First-principles data

interstitial O near the interface of SiO2 on the polar faces of 4H-SiC (model 3), 0.7 Å into the amorphous SiO2 from interface 1, the Si face, (0001), of 4H-SiC against SiO2, bonded to 1 C + 1 Si at charge +2, bonded to 2 Si at charge -2
functional: r²SCAN
remark: one site in one model; the same calculation in HSE06 missed its lab check
defect level (+2/0) above E<sub>V</sub> of 4H-SiC: 0.03 eV